Q: What does ωB97M-V//r2SCAN+rVV10 give for the reaction Mg(C5H5)2(g) → MgC5H5* + C5H5* (dissociative adsorption; MgC5H5 goes to the Ga atom and C5H5 to the P atom) at two top atoms that face each other across a trough (bare Ga and bare P) on clean GaP (110) (1.25 nm² cell) (remark: not checked against measurements)?
A: The adsorption energy before reaction (negative if bound) is -1.10 eV and the reaction energy (from the separated reactants to the product) is -0.17 eV.

Task: estimate the transition-state theory on r2SCAN+rVV10 result for the reaction N-H* + Al(OiPr)3 → N-Al(OiPr)2* + iPrOH (first ligand exchange) on β-Si$_3$N$_4$(0001) terminated with 6.0 NH$_2$ and 6.0 NH groups per nm² (1.50 nm² cell) (remark: this method missed its lab check on barriers; the products lie above the transition state).
Answer: log10 of the rate constant of crossing the barrier in s⁻¹ (from the adsorbed state, 100 °C) -1.1, log10 of the rate constant of crossing the barrier in s⁻¹ (from the adsorbed state, 200 °C) 1.9, log10 of the rate constant of crossing the barrier in s⁻¹ (from the adsorbed state, 300 °C) 3.9 and log10 of the rate constant of crossing the barrier in s⁻¹ (from the adsorbed state, 400 °C) 5.3

Q: What does r2SCAN on HSE06 geometries give for a Hf$_\text{Si}$-O$_\text{i}$ pair in quartz (silicon dioxide) (P3$_2$21) (charge +2, spin 1, about C1 symmetry)?
A: The net spin on all the Hf atoms is 0.00 electrons, the net spin on all the O atoms is 1.98 electrons and the net spin on all the Si atoms is 0.02 electrons.

Q: What does r2SCAN + T-matrix and Boltzmann transport give for C on O's site in alpha-Al2O3 (R-3c) (neutral, 2 unpaired electrons, 1e20 defects/cm³, averaged over directions) (remark: this method missed its lab check; leaves out scattering by the defect's spin or reorientation)?
A: The reduction of the lattice thermal conductivity at 300 K is 6.3 % and the added thermal resistivity at 300 K is 1.7 m K/kW.

Q: What does PBEsol ΔSCF on r2SCAN+rVV10 geometries give for an Al atom (in AlCl2; bonded to 2 Cl, and to Co of the surface) of reacted AlMeCl2 (split into AlCl2 (on Co) and CH3 (on Si)) on adsorbate-free CoSi$_2$(111) cut to expose an intact Si-Co-Si sandwich layer (coverage 0.91 per nm²) (remark: not checked against measurements; other products may be lower)?
A: The core-level Al 2p3/2 binding-energy shift (relative to Al bonded to C and 2 Cl in gaseous AlMeCl2, after adding the adsorbate-free surface's work function) is -2.68 eV.

Q: What does HISS give for an unsaturated bond on a Si atom bonded to three O atoms, close to the interface of SiO$_2$ on Si(001) (3.1 Å into the amorphous SiO2 from interface 1, total charge 0, reaction: Si• + NH3 → Si-NH2 + H) (remark: one path at one site in one model; the bonds that change differ from those named; the products have a lower arrangement; not checked against measurements)?
A: The energy of the final state relative to the neutral dangling bond alone and NH3 in the gas is -0.34 eV.

Q: What does r2SCAN give for an O atom (bonded to 1 Ga and 3 Zn at 1.90 to 2.11 Å) in amorphous In-Ga-Zn oxide (In:Ga:Zn = 2:1:3) (defect-free, quenched sample 3) (remark: such values missed their lab check; a learned potential made the glass)?
A: The quadrupole coupling C_Q of ¹⁷O is -1.70 MHz and the field-gradient asymmetry η is 0.64.

Task: estimate the r2SCAN on r2SCAN+rVV10 geometries result for yttrium replacing hafnium paired with a vacancy of oxygen at the 180-degree domain wall on (110) in polar orthorhombic (Pca21) Hf$_{0.5}$Zr$_{0.5}$O$_2$ (with the tetragonal pattern reversed and the polar layers in register, cations ordered in planes that alternate along c, charge +1, defect at (0, 0, 0) and (0.25, -0.25, 0.25) of the non-polar parent's cell, 3-fold O site, one defect per 74 Å² of wall, wall moving with oxygen crossing the cation plane) (remark: not checked against measurements; depends on the cell's width; a lower path may be missing; an upper bound; uncorrected for its images' field, which can attract the wall).
Answer: barrier for the wall to step through the defect (easier direction) 0.204 eV, barrier for the wall to step through the defect (harder direction) 1.120 eV, highest overall climb for the wall to pass the defect (easier direction) 1.278 eV and highest overall climb for the wall to pass the defect (harder direction) 1.278 eV

Q: What does r2SCAN ΔSCF give for an In$_\text{Ge}$-V$_\text{Ge}$ pair in germanium (at the measured lattice, charge -1, atom: Ge with 3 Ge at 2.46 to 2.49 Å and 1 In at 2.83 Å, 2.2 Å from the defect) (remark: such values missed their lab check; the ground state's spin is unsure; one k-point can split like atoms by about 0.3 eV)?
A: The initial-state part of the Ge 2p shift (relative to the perfect crystal) is -0.70 eV.

Q: What does PBEsol ΔSCF on r2SCAN+rVV10 geometries give for an Al atom (bonded to 2 C, and to N of the surface) of intact adsorbed AlMe3 on clean GaN(10-10) (coverage 1.01 per nm²) (remark: not checked against measurements; partly dissociated, with a bond stretched by over 18%; at best metastable, as a reacted form is lower)?
A: The core-level Al 2p3/2 binding-energy shift (relative to Al bonded to 3 C in gaseous AlMe3) is -0.86 eV.

Task: estimate the r2SCAN+rVV10//rev-vdW-DF2 result for HfCp2N adsorbed on Hf/N-terminated HfN(100) (remark: the same calculation in rev-vdW-DF2 missed its lab check; an adsorbate's ring lies on the surface, and has nearly left its metal).
Answer: formation energy (against Hf(s), CH4(g), NH3(g) and H2(g)) 8.59 eV

Task: estimate the PBEsol + Kubo-Greenwood result for a random distribution of Ru on the Ir sublattice of iridium (Fm-3m) (5.8 per 100 lattice sites, atoms at rest, averaged over directions) (remark: the extrapolation to zero broadening is over 20% unsure; spin-orbit coupling, which is left out, would probably raise it).
Answer: residual resistivity 0.86 μΩ cm and residual resistivity per defect concentration 0.15 μΩ cm per % of sites

Q: What does LC-ωPBE give for a Ga dangling bond (back-bonds to two As and one O) near Al$_2$O$_3$ on In$_{0.5}$Ga$_{0.5}$As(001) with a cation-terminated surface (0.5 Å into the In0.5Ga0.5As from interface 1, the upper cation-terminated (001) face of In0.5Ga0.5As against Al2O3, total charge 0, reaction: among the atoms of Ga• + HCl, a step that breaks As-In, In-O, O-Al and Cl-H and forms In-O, In-Cl, Ga-H and Al-O) (remark: one path at one site in one model; the reactants have a lower arrangement; not checked against measurements)?
A: The energy of the initial state relative to the neutral dangling bond alone and HCl in the gas is 0.15 eV.

Task: estimate the HSE06 result for a Lu$_\text{Hf}$-Sn$_\text{Hf}$ pair in m-hafnium dioxide (charge 0, spin 1/2, about C1 symmetry, nucleus: O with 3 Hf at 2.05 to 2.13 Å, 2.76 Å from the atom with the most spin) (remark: the sign means little, as η is near 1).
Answer: quadrupole coupling eQVzz/h of ¹⁷O -0.66 MHz and field-gradient asymmetry η 0.93

Q: What does r2SCAN+rVV10 give for near-interfacial V_O in model 2 of an amorphous SiO$_2$/InGaZnO$_4$ bilayer, both layers amorphous (1.8 Å into the amorphous SiO2 from interface 1, total charge 0, reaction: among the atoms of Si-Si + NH3, a step that breaks Si-H and N-H and forms Si-H and N-H) (remark: one path at one site in one model; only one step of a longer route, starting from an intermediate; not checked against measurements)?
A: The energy of the initial state relative to the neutral site alone and NH3 in the gas is -2.54 eV and the energy of the final state relative to the neutral site alone and NH3 in the gas is -2.54 eV.

Q: What does ωB97X-D3(BJ) give for gaseous SbCl3(PMe3)⁺ (doublet, in loosely held pieces, cation of: trichloro(trimethylphosphine)antimony)?
A: The Hirshfeld charge on the Sb atom is 0.59 e, the Hirshfeld charge on each Cl atom is -0.12 e, the Hirshfeld spin population on the Sb atom is 0.01 and the Hirshfeld spin population on each Cl atom is 0.03.